r2SCAN meta-GGA gives an In atom (bonded to 6 O; 3.63 Å from the defect) at interstitial H (charge -1; as a hydroxyl; nearest metals Zn at 2.3 Å, Ga at 2.3 Å, In at 2.5 Å, Ga at 2.8 Å and In at 2.8 Å) in a-InGaZnO4 model prepared by cooling at 3 K/ps (remark: such values missed their lab check, which had only other elements; a learned potential made the glass; it may ionize in a larger cell; metals trap two of the electrons, and in HSE06 such forms are almost never as stable as charge +1) a ¹¹⁵In C_Q of -233 MHz and an electric field gradient asymmetry parameter of 0.24.